Calculated properties

crystal & system & method & remark & segregation energy from a substitutional site in bulk Rh (negative if bound) [eV] \\
\hline
magnesium impurity at the CSL Σ9 (221)[1$\bar{1}$0] symmetric tilt boundary in fcc rhodium & substituting on the most compressed Rh site, one solute atom per 0.87 nm² & r²SCAN & this method missed its lab check & -0.01 \\